DFT results

Task: estimate the HSE result for Cs$_{2}$AuH in Cmcm, #63.
Answer: calculated E$_{gap}$ 0.6 eV

Q: What does HSE give for MgRh$_{3}$O$_{6}$ in P2/m, #10?
A: The calculated E$_{gap}$ is 0.0 eV.

Q: What does HSE give for Rb$_{3}$Ag$_{2}$PuCl$_{9}$ in C2/m, #12?
A: The calculated E$_{gap}$ is 0.5 eV.

Task: estimate the HSE result for AuCrSnS3 in Cmcm.
Answer: calculated E$_{gap}$ 0.9 eV

Task: estimate the r²SCAN result for Ni$_{5}$Al$_{3}$Si$_{2}$ in Cmcm, #63.
Answer: calculated E$_{gap}$ 0.0 eV

Q: What does HSE give for Na$_{2}$MnGeS$_{4}$ in I$\bar{4}$, #82?
A: The calculated E$_{gap}$ is 3.2 eV.

Task: estimate the HSE result for Sr5Ca3Mn5Ti3O24 in P1.
Answer: calculated E$_{gap}$ 2.1 eV

Task: estimate the r²SCAN result for Ca$_{3}$HfTa$_{3}$N$_{8}$ in R$\bar{3}$m, #166.
Answer: calculated E$_{gap}$ 0.0 eV

Q: What does GW (G0W0@r2SCAN) give for antifluorite Be$_{2}$C?
A: The calculated E$_{gap}$ is 2.2 eV.

Task: estimate the r²SCAN result for Sc$_{3}$PdO in Cmcm, #63.
Answer: calculated E$_{gap}$ 0.0 eV

Task: estimate the HSE result for BaRhOF$_{4}$ in Pbcm, #57.
Answer: calculated E$_{gap}$ 0.8 eV

Task: estimate the HSE result for Pb(VO)$_{2}$(PO$_{4}$)$_{2}$ in P2$_{1}$/c, #14.
Answer: calculated E$_{gap}$ 3.8 eV

Q: What does r²SCAN give for Lu$_{3}$Ru$_{2}$Ge$_{3}$ in Cmcm, #63?
A: The calculated E$_{gap}$ is 0.0 eV.

Q: What does HSE give for ordered Mg$_{0.5}$Cd$_{0.5}$InCl$_{3}$ in P4mm, #99?
A: The calculated E$_{gap}$ is 3.4 eV.

Task: estimate the HSE result for Cs$_{2}$SnW$_{3}$O$_{12}$ in C2, #5.
Answer: calculated E$_{gap}$ 4.4 eV

Task: estimate the r²SCAN result for Ca2Cu4Ga5 in Immm.
Answer: calculated E$_{gap}$ 0.0 eV